Calculated properties

## hexagonal La2O3 (space group P-3m1), N on O's site next to a vacancy of La, charge +1, spin 1/2, on the O site with 4 La at a mean 2.39 Å, about C1 symmetry, nucleus: La with 7 O at 2.30 to 2.78 Å, 3.73 Å from the atom with the most spin
hybrid DFT (HSE06) results
remark: the isotropic part lacks core polarization
A_iso(¹³⁹La): 19.0 MHz
axial component T of the ¹³⁹La A-tensor (A∥ = a_iso + 2T): 2.44 MHz